First-principles data

(Zn, W) co-doped layered hexagonal GaN with 12.5% Zn and 4.17% W on the cation sites, layers held flat (fully relaxed Ga40Zn6W2N48 supercell, one special quasi-random structure) was studied in DFT (LDA) (remark: not checked against measurements), where its cell length a equals 3.290 Å and its lattice parameter c equals 4.700 Å. Within DFT (r2SCAN), an In atom (with a share of the trapped electrons; neighbours O at 2.15, 2.15, 2.23 and 2.34 Å; nearest metal Zn at 2.70 Å; 2.08 Å from the defect) at an O vacancy (charge 0; the missing O was bonded to 2 In and 1 Zn; nearest metals Zn at 1.2 Å, In at 1.9 Å, In at 2.1 Å, Zn at 3.2 Å and Zn at 3.4 Å) in amorphous In-Zn-O with In:Zn = 1:3 (remark: such values missed their lab check, which had only other elements; a learned potential made the glass) is found to have a QCC C_Q for In-115 of -213 MHz and a quadrupole asymmetry parameter η of 0.28. Within rev-vdW-DF2, the band of the bend of SiH bonded to three Si (2 modes per cell) at the reacting site before the step Si-H* + B2H6 → Si-B2H5* + H2 on H–Si(100)(2×1) with one Si–H bond per dimer atom (in-plane cell area of 1.2 nm²) (remark: not checked against measurements) is found to have an IR intensity per cell with the field normal to the surface of 0.2 km/mol. An In atom (neighbours O at 2.07, 2.11, 2.22, 2.22, 2.26 and 2.30 Å; nearest metal Ga at 3.06 Å; 2.69 Å from the defect) at interstitial H (charge +1; as a hydroxyl; nearest metals In at 2.4 Å, In at 2.6 Å, In at 2.7 Å, Ga at 2.8 Å and Ga at 2.8 Å) in amorphous mixed oxide of indium, gallium and zinc in the atomic proportions 4:1:1 was studied in LAK on r2SCAN geometries (remark: such values missed their lab check, which had only other elements; a learned potential made the glass; includes a lasting rearrangement of the glass), where its QCC C_Q for In-115 equals 139 MHz and its quadrupole asymmetry parameter η equals 0.81. Within r2SCAN+rVV10, a (10-10) slab in vacuum with 6 cation layers cleaved from bulk wurtzite ZnO (space group P6_3mc) (2×1 cell, bare, 1 Ca_Zn per 34 Å² cell, dopants in the second cation layer) (remark: this method missed its lab check) is found to have a Ca segregation energy relative to the film centre, negative when favourable of 0.010 eV per Ca. Within hybrid DFT (HSE06), Re_C in silicon carbodiimide nitride (Si2CN4) [Aea2, no. 41] (Δμi = 0 for all elements, relative to the elemental phases) (remark: a hybrid suits this metal reservoir poorly; not checked against measurements) is found to have a formation energy (EF = Eg/2) of 3.88 eV, a stable charge state q at midgap EF of -1 e, an E_f(q = +3, EF = E_VBM) of 0.83 eV, an E_f(q = +2, EF = E_VBM) of 1.10 eV, an E_f(q = +1, EF = E_VBM) of 1.93 eV and an E_f(q = 0, EF = E_VBM) of 4.24 eV. B_Be in wurtzite beryllium oxide (q = -3) was studied in DFT (r2SCAN) (remark: such values missed their lab check), where its initial-state O 1s core-level binding energy shift relative to the pristine crystal for an atom 1.4 Å from the defect center equals -2.54 eV, its initial-state O 1s core-level binding energy shift relative to the pristine crystal for an atom 1.8 Å from the defect center equals -2.23 eV, its initial-state O 1s core-level binding energy shift relative to the pristine crystal for an atom 2.2 Å from the defect center equals -3.11 eV, its initial-state O 1s core-level binding energy shift relative to the pristine crystal for an atom 2.4 Å from the defect center equals -3.37 eV, its initial-state O 1s core-level binding energy shift relative to the pristine crystal for an atom 2.7 Å from the defect center equals -1.94 eV and its initial-state O 1s core-level binding energy shift relative to the pristine crystal for an atom 2.8 Å from the defect center equals -2.02 eV. An O atom (bonded to 2 In and 1 Ga; 3.19 Å from the defect) at an O vacancy holding two H (charge +2; as one H on metal and a hydroxyl; the missing O was bonded to 2 In and 2 Ga; nearest metals Ga at 1.9 Å, In at 2.2 Å, In at 2.3 Å, Ga at 3.3 Å and Ga at 3.5 Å) in amorphous In-Ga-O with In:Ga = 2:1 was studied in DFT (r2SCAN) (remark: not checked against measurements; a learned potential made the glass; without the cell's charged background, about 0.2 eV higher per unit of positive charge; with the core hole its sign may differ), where its O 1s binding energy shift without final-state effects, relative to the O average in the defect-free film equals -0.51 eV and its O 1s binding energy shift in the initial-state approximation, relative to the same atom without the defect equals 0.04 eV. Within HSE06 on r2SCAN geometries, an extra Mg atom in amorphous Y2O3 (charge 0, mean over cells' lowest sites) (remark: not checked against measurements; a learned potential made the glass; charge or spin leaves the guest in some cells) is found to have a solution energy relative to a free Mg atom of -1.02 eV. The C vacancy neighboring a vanadium substitutional on Si in 4H-silicon carbide [P6_3mc, no. 186] (on the hexagonal site of C and the quasi-cubic site of Si, magnetic moment 0 μB at charge -1 and 1 μB at charge -2, metastable configuration at charge -1) was studied in DFT (r2SCAN) (remark: may be a broken-symmetry spin state; such values missed their lab check), where its relaxation energy in charge state -1, from the equilibrium geometry of charge state -2 equals 0.36 eV, its SHR in charge state -1, from the geometry of charge state -2 equals 7.1, its ħω_eff, charge state q = -1, along the -1/-2 configuration coordinate equals 42 meV, its relaxation energy in charge state -2, from the equilibrium geometry of charge state -1 equals 0.36 eV, its SHR in charge state -2, from the geometry of charge state -1 equals 6.9 and its ħω_eff, charge state q = -2, along the -1/-2 configuration coordinate equals 44 meV. Within LDA on r2SCAN+rVV10 geometries, a freestanding (001)-oriented monoclinic Hf0.5Zr0.5O2 (P21/c) thin film with a thickness of 6 cation layers (Hf and Zr in alternate planes, 2×1 cell, bare, doped with 1 La for Hf and 1 interstitial H per 53 Å² cell, dopants in the second cation layer at the face with the lower vacuum level before doping) (remark: the same calculation in r2SCAN+rVV10 missed its lab check; includes a move of the H to the surface) is found to have an E_seg(La) relative to mid-slab sites (negative if the segregated site is preferred) of -0.212 eV per La. Within ωB97X-D3(BJ), the transition state of the gas-phase ligand exchange Pt(CH3)3Cp + AlCl3 → Pt(CH3)3Cl + AlCpCl2 (singlet path, step 1 of 2) is found to have a Pt-C bond length (bond that breaks during the reaction) of 2.37 Å, a Pt-C MBO (bond broken on reaction) of 0.87, an Al-Cl bond length (bond that breaks during the reaction) of 2.12 Å, an Al-Cl MBO (bond broken on reaction) of 1.03, a platinum–chlorine distance for the bond that the reaction forms of 3.33 Å and a platinum-chlorine bond order from Mayer analysis for the bond that the reaction forms of 0.13. A surface Ta atom (bonded to H and 10 Ta, and to C and N of the adsorbate; 0.1 Å above the adsorbate-free surface's top heavy atom) beside reacted SiMe2(NMe2)2 (split into C4H12NSi (on Ta), C2H5N (on Ta) and H (on Ta)) on bare Ta(110) (coverage 0.81 per nm²) was studied in RPBE ΔSCF on r2SCAN+rVV10 geometries (remark: its lab check passed, but had no case like this; other products may be lower), where its Ta 4f7/2 BE (vs. EF, one-point calibration to experiment) equals 22.15 eV and its ΔBE(Ta 4f7/2) vs. the substrate peak equals 0.59 eV. diffusive transport of silicon in the bulk of ruthenium was studied in RPBE (remark: the same calculation in r2SCAN missed its lab check), where its activation energy for diffusion (including any defect formation energy) equals 4.01 eV. Within r2SCAN on r2SCAN+rVV10 geometries, the reaction Mg-O + NH3 → Mg-NH2 + H-O of one molecule with one Mg-O bond in amorphous CaMgSi2O6 (mean over 3 typical bonds) (remark: barely checked against measurements; a learned potential made the glass; probably about 0.2 eV too low, to judge by coupled cluster on molecules; the search is unsure in glasses with a metal; many such bonds gave no path; at some sites the attacked bond doesn't fully break; at some sites the product is barely a minimum) is found to have a transition-state energy relative to the gas-phase molecule and pristine glass of 1.99 eV. Within CCSD(T)//ωB97X-D3(BJ), the gas-phase dissociative ionization e⁻ + BMe3(thf) → BMe2(thf)⁺ + CH3 + 2 e⁻ (thf: tetrahydrofuran) (remark: not checked against measurements) is found to have a 0 K thermochemical limit for the reaction of 8.09 eV. A C atom (bonded to 3 H and C; one of 10 alike) of intact adsorbed bis(N,N'-diisopropylacetamidinato)magnesium on (101) surface of α-cristobalite SiO2 with a single-silanol density of 4.9 nm⁻² (surface concentration Γ = 0.61 nm⁻²) was studied in HSE06 ΔSCF on r2SCAN+rVV10 geometries (remark: not checked against measurements; at best metastable, as a reacted form is lower), where its core-level C 1s binding-energy shift (relative to C bonded to 3 H and C in gaseous Mg(iPr-amd)2, a mean over 10 such atoms) equals -0.03 eV. the reactant complex (RC) of the protolysis HfF4(g) + H2O2(g) → Hf(OOH)F3(g) + HF(g) (spin-zero state) was studied in ωB97X-D3(BJ), where its entropy difference ΔS vs. free reactants (298 K, 1 bar) equals -139.8 J/(mol K) and its sum of Hirshfeld atomic charges Σq over the fragment from reactant 1 equals -0.17 e. one Au atom on free-standing graphene with a four-atom hole (one C and its three neighbours) whose 6 rim atoms each carry one H was studied in rev-vdW-DF2 on r2SCAN+rVV10 geometries (remark: not checked against measurements; the highest hop lies on one face, not in the crossing), where its out-of-plane migration barrier through the layer, starting at the deepest site equals 1.28 eV. Sn on W's site beside an adatom of H in free-standing monolayer 2H-WSe2 was studied in rev-vdW-DF2 (remark: the same atoms are lower as another defect; such values missed their lab check), where its (+/0) donor level above the valence band equals 0.01 eV, its (+/0) donor level below the conduction band equals 1.59 eV, its Fermi-level position of the +1/0 charge-state transition, with the vacuum level as zero equals -5.31 eV, its (0/-) acceptor level above the valence band equals 0.84 eV, its (0/-) acceptor level below the conduction band equals 0.75 eV and its Fermi-level position of the 0/-1 charge-state transition, with the vacuum level as zero equals -4.47 eV. An O atom (bonded to 1 In and 3 Zn; 3.14 Å from the defect) at an O vacancy holding one H (charge +1; as H on metal; the missing O was bonded to 5 Zn; nearest metals Zn at 1.9 Å, Zn at 2.0 Å, Zn at 2.1 Å, Zn at 2.4 Å and Zn at 2.5 Å) in amorphous In-Zn-O with In:Zn = 1:2 was studied in DFT (r2SCAN) (remark: not checked against measurements; a learned potential made the glass; without the cell's charged background, about 0.2 eV higher per unit of positive charge; with the core hole its sign may differ), where its O 1s binding energy shift without final-state effects, relative to the O average in the defect-free film equals -0.37 eV and its O 1s binding energy shift in the initial-state approximation, relative to the same atom without the defect equals -0.29 eV. Within DFT (r2SCAN), an In atom (bonded to 6 O; 3.96 Å from the defect) at interstitial H (charge +1; as a hydroxyl; nearest metals In at 2.6 Å, In at 2.7 Å, In at 2.8 Å, In at 2.9 Å and In at 2.9 Å) in In2O3 in the amorphous state (remark: not checked against measurements; a learned potential made the glass; without the cell's charged background, about 0.2 eV higher per unit of positive charge; with the core hole its sign may differ) is found to have an In 1s binding energy shift without final-state effects, relative to the In average in the defect-free film of 0.23 eV and an In 1s binding energy shift in the initial-state approximation, relative to the same atom without the defect of 0.05 eV. Within DFT (r2SCAN), a Ga atom (bonded to 5 O; 3.44 Å from the defect) at interstitial H (charge -1; as a hydroxyl; nearest metals Ga at 2.3 Å, Ga at 2.4 Å, In at 2.8 Å, In at 3.0 Å and In at 3.1 Å) in amorphous In-Ga-O with In:Ga = 3:1 (remark: not checked against measurements; a learned potential made the glass; it may ionize in a larger cell; metals trap two of the electrons, and in HSE06 such forms are almost never as stable as charge +1; without the cell's charged background, about 0.2 eV higher per unit of positive charge; with the core hole its sign may differ) is found to have a Ga 1s binding energy shift without final-state effects, relative to the Ga average in the defect-free film of 0.22 eV and a Ga 1s binding energy shift in the initial-state approximation, relative to the same atom without the defect of -0.02 eV. Within PBE0-D3(BJ)/SMD//B3LYP-D4, the aqueous cleavage of the Si-O bond of Si(OH)3-OH by OH⁻ with N(CH3)4⁺ (extra explicit H2O: 3, etchant: 1 mol/L, preassociated, mechanism: associative) (remark: this method missed its lab check) is found to have a Gibbs free energy of activation ΔG‡ at 25 °C for the greatest climb from the reactants or any previously reached minimum of 55.8 kJ/mol and a log10 of the Eyring rate constant per bond (s⁻¹) at 25 °C and 1 M preassociated etchant of 3.0.